Calculated properties

GGA-PBEsol run on Ca2LaSbO6 in P21/c finished: average volume per atom = 14 Å³/atom
Stillinger-Weber (force field) run on ZnHg2Cd3Te6 in Cm, +3% biaxial strain in the (001) plane finished: average volume per atom = 34 Å³/atom
r²SCAN run on NbCoPb2O6 in Fm-3m finished: average volume per atom = 12 Å³/atom
r²SCAN run on Zn2BeMgSe4 in I-42m finished: average volume per atom = 22 Å³/atom
GGA-PBEsol run on Al4CuNiMo2 in Amm2 finished: average volume per atom = 14 Å³/atom
HSE06 run on Bi4CuPd3Sr2 in P-4m2, -0.8% uniaxial strain along [100] finished: average volume per atom = 25 Å³/atom
PET-OMAD-S (machine-learned potential) run on InAgPdPt in Pmmm finished: average volume per atom = 16 Å³/atom
HSE06 run on BiSbTe2O7 in C2/c finished: average volume per atom = 17 Å³/atom